Task: estimate the r²SCAN+rVV10 result for HfCl4 adsorbed on a full inhibitor layer of 3-hexyne (bound by hexyne → C6H9* + ½ H2; 3.0 per nm²), less one molecule per cell, on bare platinum(111) (surface cell area 1.67 nm²).
Answer: shortest distance from the molecule's Cl to the surface's Pt 2.45 Å, shortest distance from the molecule's Hf to the surface's Pt 2.67 Å, height of the precursor's Hf above the undisturbed layer's top heavy atom -1.6 Å and net Bader charge of the adsorbed molecule -0.08 e